Computed values

rhombohedral In2PAs in R3m, Si(P) (site 1 of 4), 1 of 12 replaced / GGA-PBEsol (remark: doubtful: it relaxed to a cell whose proportions differ from the given one's by over 8%) / substitution energy E_sub: 1.50 eV
monoclinic Y3Zn9Al2 in C2/m, Pb(Al), 1 of 4 replaced / mBEEF (remark: doubtful: it includes the strain energy of another functional's geometry) / substitution energy E_sub: 0.60 eV
orthorhombic ZnSnPSb in I212121, Se(P), 1 of 8 replaced / MACE-MPA-0 (machine-learned potential) / substitution energy E_sub: -0.54 eV
cubic Hg3ZnS4 in P-43m, Cd(Zn), 1 of 4 replaced / HSE (remark: doubtful: it includes the strain energy of another functional's geometry) / substitution energy E_sub: 0.33 eV